| compound | space group | case | method | remark | result |
|---|---|---|---|---|---|
| underdense amorphous InGaZnO4 of density 5.53 g/cm³ | - | In atom (neighbours O at 1.97, 2.01, 2.07 and 2.20 Å; nearest metal Ga at 2.75 Å; 3.32 Å from the defect) at an O vacancy (charge +2; the missing O was bonded to 2 In and 1 Zn; nearest metals Zn at 2.8 Å, In at 2.9 Å, Zn at 3.2 Å, In at 3.3 Å and Ga at 3.6 Å) | r²SCAN | not checked against measurements; a learned potential made the glass; without the cell's charged background, about 0.2 eV higher per unit of positive charge; with the core hole its sign may differ | initial-state In 1s core-level binding energy shift relative to the In average in the defect-free film 0.20 eV; initial-state In 1s core-level binding energy shift relative to the same atom in the defect-free structure 0.46 eV |
| anatase TiO2 | I41/amd, #141 | substitutional Al impurity at the Ti site, charge +1, spin 1, about Cs symmetry, nucleus: O with 3 Ti at 1.91 to 2.00 Å, 2.73 Å from the atom with the most spin, mean of 2 alike | HSE06 | a lower, rearranged state exists | ¹⁷O A_iso -4.06 MHz; axial component of the ¹⁷O hyperfine tensor, (A∥ − A_iso)/2 -2.99 MHz; site spin magnetisation (Voronoi-cell integration) 0.033 electrons; local s-channel spin population (PAW-sphere projection) 0.001 electrons; PAW-sphere p spin population of the atom 0.030 electrons |
| cleavage of the Si-Cl bond in SiCl3-Cl by aqueous F⁻ | - | 3 further explicit waters, etchant at 1 mol/L, associative path | r2SCAN-D4/SMD//B3LYP-D4 | this method missed its lab check | complexation free energy at 25 °C (reactant complex minus separated reactants) 38.2 kJ/mol; free energy of the adduct intermediate relative to the isolated reactants at 25 °C -32.0 kJ/mol; free energy of the second transition state (Si–Cl bond breaking) relative to the isolated reactants at 25 °C -19.4 kJ/mol; Gibbs free energy of the product complex relative to the separated reactants at 25 °C -75.4 kJ/mol |
| Ru-site Y in amorphous Ru50Ta50 | - | mean over sites | PBEsol on r2SCAN geometries | not checked against measurements; a learned potential made the glass; some hops end in hardly any well; only 2 sites gave a value; sites were chosen for an easy hop of the host's atom | activation barrier for a jump into an adjacent vacant Ru site 0.04 eV |
| substitutional Cl on the Ru site at the Σ7(321)[-111] symmetric tilt grain boundary in CsCl-type RuAl | - | 1.0 solute atoms per nm² | r²SCAN | not checked against measurements | E_seg at the most stable site vs. the same site type in bulk RuAl (negative if bound) -1.64 eV |
| TiN | Fm-3m | kink in the step along [010] on the (100) surface, unreconstructed, from the vicinal (21 -1 5) surface with kinks 10.5 Å apart and terraces 8.8 Å wide, the sort of kink that has 0.5 fewer N atoms than the crystal and its terraces would have, mean over the Ti atoms with 4 neighbours within 2.53 Å | PBEsol | - | z − z_bulk (z along the outward normal of the vicinal surface) -0.14 Å; average bond length change relative to bulk -3.9 %; centre of the occupied d band (ε_d − E_F) -3.29 eV |
| an isolated pair of neutral Te and Tl atoms | - | lowest electronic state found, relative to the separate atoms | scalar-relativistic ωB97M-V | not checked against measurements; lacks spin-orbit coupling, which matters here | interatomic potential energy U(r) at r = 1.2 Å 149.8 eV; interatomic potential energy U(r) at r = 1.3 Å 97.15 eV; interatomic potential energy U(r) at r = 1.4 Å 63.39 eV; interatomic potential energy U(r) at r = 1.5 Å 41.38 eV; interatomic potential energy U(r) at r = 1.6 Å 26.80 eV; interatomic potential energy U(r) at r = 1.8 Å 10.41 eV |
| clean α-Al2O3(0001) | - | surface Al atom (bonded to 5 O; 1.5 Å below the adsorbate-free surface's top heavy atom) beside intact adsorbed WF6, coverage 0.73 per nm² | r2SCAN ΔSCF on r2SCAN+rVV10 geometries | its lab check passed, but had no case like this; partly dissociated, with a bond stretched by over 18%; at best metastable, as a reacted form is lower; a bond of the surface opens | Al 2p3/2 binding energy shift relative to the substrate peak 0.22 eV; Al 2p3/2 BE shift from the substrate line (initial-state part only) 0.08 eV; screening component of the substrate-referenced aluminum 2p3/2 binding-energy shift 0.14 eV |
| polar Pca2₁ phase of Hf0.5Zr0.5O2 with 6.25 cat.% Ni and compensating vacancies on 3.12% of O sites | - | stress-free, one quasi-random Hf15Zr15Ni2O62 cell | LDA | not checked against measurements; the gap is narrow, which makes responses unsure | direction-averaged optical permittivity 5.42 |
| gaseous Sb(vinyl)3 | - | name: trivinylantimony | r2SCAN-D4//ωB97X-D3(BJ) | not checked against measurements | vertical ionisation energy (VIE) 8.23 eV; adiabatic ionization energy (AIE) including structural rearrangement of the cation 6.31 eV |
| diamond-cubic Ge | - | interstitial H, net spin 1 μB at charge 0 and 0 μB at charge -1, in a metastable form at charge 0 | HISS + one-dimensional multiphonon theory with HSE06 coupling | one charge is never the lowest (negative U); from an extrapolated curve; other routes probably dominate; such values missed their lab check badly, and real capture can be far faster | direct multiphonon-emission cross section for conduction-band electron capture at 300 K, q = 0 1e-19 cm² |
| amorphous SiO2 with a surface OH density of 4.1 nm⁻² | - | C atom (in a molecule with no bond to the surface; bonded to H, O and 2 C) of intact adsorbed iPrOH, coverage 0.69 per nm² | HSE06 ΔSCF on r2SCAN+rVV10 geometries | its lab check passed, but had no case like this; one small patch, and a learned potential made the glass; the surface is metastable, as it has a lower form | E_B(C 1s) (adsorbate-free surface E_vac = 0, calibrated to one experimental line) 292.11 eV |